Computed values

[r2SCAN+rVV10] orthorhombic antipolar ZrO₂ (space group No. 61, Pbca) containing strontium on 3.12% of its cation sites and charge-balancing oxygen vacancies on 1.56% of its O sites, clamped to the polar phase's (001) plane at 0% biaxial strain, in its own lowest orientation, one quasi-random Zr31SrO63 cell: effective coordination number of Sr = 6.3, mean bond length of Sr = 2.458 Å, effective coordination number of Zr = 6.7, mean bond length of Zr = 2.148 Å, effective coordination number of O = 3.4, mean bond length of O = 2.149 Å
[HSE06] an adatom of O on the Se face on free-standing monolayer MoSSe (Janus 2H) (remark: such sites, shapes and spins missed their lab check): height of the O atom above the sheet's outer atomic plane (charge -1) = 1.58 Å, Bader charge of the O atom (charge -1) = -1.02 e
[rev-vdW-DF2] Cu(CF3C(O)CC(CF3)O)(vtms) adsorbed on Cu(111), vtms: vinyltrimethylsilane, SiC5H12 (remark: this method missed its lab check; some starts fell apart, so it may be short-lived): formation energy (against Cu(s), CH4(g), SiH4(g), H2O(g), HF(g) and H2(g)) = 12.37 eV
[transition-state theory on HSE06-D3(BJ)//r2SCAN+rVV10 with a ωB97M-V cluster correction] Si(100) (2×1) dimer surface, one OH and one H per dimer, OH on the same-side atom of successive dimers, reaction O-H* + MoO2Cl2 → O-MoO2Cl* + HCl (first ligand exchange), 1.18 nm² cell (remark: r2SCAN+rVV10 missed its lab check on barriers): log10 of the rate of crossing the barrier in s⁻¹ (from the gas at 1 Torr, per free site, 200 °C) = 4.2, log10 of the rate of crossing the barrier in s⁻¹ (from the gas at 1 Torr, per free site, 300 °C) = 3.5, log10 of the rate of crossing the barrier in s⁻¹ (from the gas at 1 Torr, per free site, 400 °C) = 3.0, log10 of the rate constant of crossing the barrier in s⁻¹ (from the adsorbed state, 100 °C) = 4.5, log10 of the rate constant of crossing the barrier in s⁻¹ (from the adsorbed state, 200 °C) = 6.3, log10 of the rate constant of crossing the barrier in s⁻¹ (from the adsorbed state, 300 °C) = 7.4
[rev-vdW-DF2] SiClOC(CH3)(CHC(CH3)(O)) adsorbed on Ru/Si-terminated CsCl-type RuSi(110): shortest bond from adsorbate C to surface Ru = 2.25 Å, shortest bond from adsorbate O to surface Si = 1.70 Å, shortest bond from adsorbate Si to surface Ru = 2.38 Å, shortest bond from adsorbate Si to surface Si = 2.74 Å, longest C-C bond length within the adsorbate = 1.52 Å, longest C-O bond length within the adsorbate = 1.44 Å
[CCSD(T)//PBE0-D3(BJ)] gas-phase reaction AlMe3(OH2) → AlMe3 + H2O: bond dissociation enthalpy at 298 K = 65.3 kJ/mol
[r2SCAN+rVV10//rev-vdW-DF2] CHCHC(CHC)CHC* → CCHCCHC* + C₂H₂* on Ni(111) (remark: not checked against measurements): reaction energy (each species adsorbed separately) = 0.04 eV
[ωB97M-V without VV10//ωB97X-D3(BJ)] gaseous Ru(chd), name: (1,3-cyclohexadiene)ruthenium (remark: not checked against measurements): mean static electronic polarizability = 14.8 Å³
[r2SCAN ΔSCF] a-In–Ga–Zn–O with cation ratio In:Ga:Zn = 1:3:2, Ga atom (neighbours O at 1.81, 1.81, 1.85 and 1.94 Å; nearest metal Ga at 2.99 Å; 1.97 Å from the defect) at an O vacancy (charge +2; the missing O was bonded to 2 In and 1 Ga; nearest metals Ga at 2.0 Å, Ga at 2.4 Å, In at 2.4 Å, In at 3.0 Å and Ga at 3.0 Å) (remark: not checked against measurements; a learned potential made the glass; includes a lasting rearrangement of the glass; without the cell's charged background, about 0.2 eV higher per unit of positive charge): core-level Ga 2p binding-energy shift (relative to its element's mean in the defect-free film) = 0.69 eV
[r2SCAN] F on O's site in amorphous In-Ga-Zn oxide (In:Ga:Zn = 2:1:3), at an O site originally bonded to Zn at 1.88 Å, Zn at 1.92 Å, In at 2.04 Å, Fermi level at the conduction band minimum, against ½F2 and ½O2 (remark: a learned potential made the glass; not checked against measurements; one site in one model): formation energy (charge +1) = -1.25 eV
[r2SCAN] a-InGaO (In:Ga = 1:1), In atom (bonded to 5 O at 2.04 to 2.16 Å) (the higher in coupling of 2 such), defect-free, quenched sample 4 (remark: such values missed their lab check, which had only other elements; a learned potential made the glass): quadrupole coupling C_Q of ¹¹⁵In = 182 MHz, field-gradient asymmetry η = 0.33
[optB88-vdW//rev-vdW-DF2] CH* dissociation to C* and H* on Mo₃Si(110) terminated by Si (remark: not checked against measurements): reaction energy (each species adsorbed separately) = 1.10 eV